First-principles data

At the HSE06+D3(BJ) level, an O vacancy near the interface of a-HfO2 on ML MoS2 (1.6 Å from interface 2 in a-HfO2, coordinated by 3 Hf) (remark: one site in one model; shallow levels aren't counted; the defect moves or rebonds away from this site; a lower structure may be missing) shows a charge state stable throughout the bandgap of single-layer MoS2 of 2 e.
According to TASK, interstitially incorporated H close to where an amorphous SiO2 film meets a single layer of MoS2 (0.4 Å into monolayer MoS2 from interface 2, bonded to 1 O in charge state +1 and to 1 S in charge state -1) (remark: one site in one model; shallow levels aren't counted) has a charge state stable throughout the bandgap of single-layer MoS2 of 1 e.